First-principles data

Ti3VFe4 in P4/mmm by PBEsol → formation energy -0.4 eV/atom
Pd6YSb in P4/mmm by OFR2 (remark: doubtful: it includes the strain energy of another functional's geometry) → formation energy -0.6 eV/atom
SrTe3 in P-421m by GAM → formation energy -0.5 eV/atom
Ca2LaNbO6 in P21/c by r2SCAN → formation energy -3.4 eV/atom
TiCa2O3F2 in P4/nmm by PBEsol → formation energy -3.5 eV/atom
Fr9SbAs2 in Immm by HSE06 → formation energy -0.2 eV/atom
CaPbY4O8 in F-43m by LDA → formation energy -3.4 eV/atom
K2FeSe2 in Ibam by HSE06 → formation energy -1.1 eV/atom
Zn2SnCdTe4 in C2/m by r2SCAN → formation energy -0.3 eV/atom
WTeO6 in P-3 by r2SCAN → formation energy -1.6 eV/atom
NiMo2Nb in R-3m by PET-OMat-S (machine-learned potential) → formation energy 0.3 eV/atom
Sc4AgLi3Se8 in P-3m1 by PBEsol → formation energy -1.5 eV/atom
Ir4CrV3Hf8 in Pm-3m by r2SCAN → formation energy -0.6 eV/atom
SiSe2 in P-3m1 by rVV10 → formation energy -0.2 eV/atom; vs experiment: SiSe2 (phase not stated): formation enthalpy -177.6 kJ/mol (single crystal, 298.15 K, fluorine combustion calorimetry)
Ti2Co3Nb in P4/mmm by GAM (remark: doubtful: it includes the strain energy of another functional's geometry) → formation energy -0.1 eV/atom
NbHfSr2O6 in P4/mmm by r2SCAN+rVV10 (remark: doubtful: it includes the strain energy of another functional's geometry) → formation energy -3.5 eV/atom